Calculated properties

| Crystal | Symmetry | Case | Functional | Result | measured |
|---|---|---|---|---|---|
| LiTaO3 | R-3c | at 4 GPa | DFT (LDA) | calculated bandgap 3.27 eV | LiTaO3 (R3c) at ambient pressure: band gap = 4.8 eV |
| TiSiO4 | Cmmm | - | hybrid DFT (HSE06) | calculated bandgap 2.66 eV | - |
| InGaAl2O6 | R3 | -2% uniaxial strain along [0001] | DFT (r2SCAN) | average strain perpendicular to the loading direction 0.428 % | - |
| Hg5Sb | R32 | - | DFT (PBEsol) | unit cell dimension a 5.747 Å; unit-cell edge length c 15.15 Å; density 12.93 g cm⁻³; average nearest-neighbor distance ⟨dNN⟩ 3.158 Å | - |
| GeSi2N4 | P21/m | at 10 GPa | GFN1-xTB (tight binding) | V/N 11.2 Å^3/atom | - |
| Al2GaP2As | P3m1 | +2% uniaxial strain along [11-20], other dimensions held | DFT (PBE) | calculated lowest direct band-gap energy E_dir 1.343 eV | - |
| ordered InP0.5As0.5 | P-4m2 | +2% uniaxial strain along [001] | SevenNet-l3i5+D3(BJ) (machine-learned potential) | lowest q = 0 optical phonon frequency ν_opt (minus sign if imaginary) 64.48 cm-1 | - |
| In2Sb2AlP5 | Cm | - | DFT (PBEsol) | density 4.426 g cm⁻³; average nearest-neighbor distance ⟨dNN⟩ 2.496 Å; unit cell dimension a 12.15 Å; unit cell dimension b 4.131 Å; unit-cell edge length c 10.92 Å; cell angle beta (conventional cell) 116.4 deg | - |